{"formula": "Al6As5Sb", "sg": "P3m1", "case": "Si substituting for Al (site 6 of 6), 1 in 24", "xc": "r2SCAN", "unit-cell edge length a [Å]": 4.073, "unit-cell edge length c [Å]": 19.90, "average bond length at the dopant site (4 nearest neighbors) [Å]": 2.431, "lattice volume change on a per-atom basis [%]": -0.402}
{"formula": "LaAg₄In₈", "sg": "C2/m", "xc": "PBEsol", "unit-cell edge length a [Å]": 11.46, "lattice constant b [Å]": 9.891, "unit-cell edge length c [Å]": 5.848, "interaxial angle β in the conventional cell [deg]": 120.1}
{"formula": "In3GaSe2S2", "sg": "P3m1", "case": "Al substituting for In (site 4 of 6), 1 in 18", "xc": "r2SCAN+D3(BJ)", "unit-cell edge length a [Å]": 3.860, "unit-cell edge length c [Å]": 32.86, "average bond length at the dopant site (4 nearest neighbors) [Å]": 2.398, "lattice volume change on a per-atom basis [%]": -0.807}
{"formula": "MnFe₄Pt₄Ni", "sg": "P4mm", "case": "Ru_Fe (site 2 of 4), 12.5% Ru substitution", "xc": "r2SCAN", "remark": "not the ground state", "unit-cell edge length a [Å]": 2.723, "unit-cell edge length c [Å]": 18.41, "average bond length at the dopant site (12 nearest neighbors) [Å]": 2.726, "lattice volume change on a per-atom basis [%]": 0.397}
{"formula": "L12 VCo₃", "case": "Cd_Co, 1 out of 24", "xc": "r2SCAN", "unit-cell edge length a [Å]": 3.507, "average bond length at the dopant site (12 nearest neighbors) [Å]": 2.576, "lattice volume change on a per-atom basis [%]": 2.723}
{"formula": "Ti₂AlC MAX phase", "sg": "P6₃/mmc", "case": "Pb_Al, 25% Pb substitution", "xc": "r2SCAN", "unit-cell edge length a [Å]": 3.098, "unit-cell edge length c [Å]": 13.75, "average bond length at the dopant site (12 nearest neighbors) [Å]": 3.059, "lattice volume change on a per-atom basis [%]": 3.118}
{"formula": "MgC2", "sg": "P42/mnm", "case": "Pd substituting for Mg, 1 in 16", "xc": "HSE06", "unit-cell edge length a [Å]": 3.928, "unit-cell edge length c [Å]": 4.898, "lattice volume change on a per-atom basis [%]": -0.997}
{"formula": "LiNbO3-type ZnGeO3", "sg": "R3c", "case": "Pt substituting for Ge, 1 in 8", "xc": "r2SCAN", "unit-cell edge length a [Å]": 5.053, "unit-cell edge length c [Å]": 13.14, "average bond length at the dopant site (6 nearest neighbors) [Å]": 2.015, "lattice volume change on a per-atom basis [%]": 1.621}
{"formula": "RuTlOCl4", "case": "Te substituting for Cl in a sheet, 1 in 16", "xc": "PBEsol", "unit-cell edge length a [Å]": 3.644, "lattice constant b [Å]": 7.036, "z_max − z_min of the atomic positions [Å]": 3.804, "mean dopant–nearest-neighbour distance [Å]": 2.591, "relative variation of the area per atom [%]": -0.330}
{"formula": "Hf₂PdGe₂", "sg": "P4/mbm", "xc": "r2SCAN", "unit-cell edge length a [Å]": 6.592, "unit-cell edge length c [Å]": 4.001}
{"formula": "HfSnS2Se2", "sg": "C2/m", "case": "Sb substituting for Sn (next to 4 S and 2 Se), 1 in 4", "xc": "r2SCAN+D3(BJ)", "unit-cell edge length a [Å]": 25.18, "lattice constant b [Å]": 3.733, "unit-cell edge length c [Å]": 6.436, "average bond length at the dopant site (6 nearest neighbors) [Å]": 2.674, "lattice volume change on a per-atom basis [%]": 0.605}
{"formula": "CaCu₃Sn₄O₁₂", "sg": "Im3̄", "case": "S_O, 1 out of 24", "xc": "r2SCAN", "unit-cell edge length a [Å]": 7.739, "average bond length at the dopant site (3 nearest neighbors) [Å]": 2.273, "lattice volume change on a per-atom basis [%]": 2.945}
{"formula": "Sc₆ZnSe₅", "sg": "C2/m", "xc": "r2SCAN", "unit-cell edge length a [Å]": 6.704, "lattice constant b [Å]": 11.60, "unit-cell edge length c [Å]": 6.698}
{"formula": "Ta₅WTiC₇", "sg": "R3m", "case": "Nb_Ta (site 5 of 5), 5% Nb substitution", "xc": "r2SCAN", "unit-cell edge length a [Å]": 3.136, "average bond length at the dopant site (6 nearest neighbors) [Å]": 2.241}
{"formula": "L12 PdCu₃", "case": "Li_Pd, 1 out of 8", "xc": "PBEsol", "unit-cell edge length a [Å]": 3.646, "average bond length at the dopant site (12 nearest neighbors) [Å]": 2.556, "lattice volume change on a per-atom basis [%]": -0.638}
{"formula": "Ba₄NiSbO₈", "sg": "P2/m", "case": "Lu_Ba (site 2 of 2), 1 out of 8", "xc": "r2SCAN", "unit-cell edge length a [Å]": 5.697, "lattice constant b [Å]": 5.702, "unit-cell edge length c [Å]": 7.181, "average bond length at the dopant site (9 nearest neighbors) [Å]": 2.559, "lattice volume change on a per-atom basis [%]": -1.491}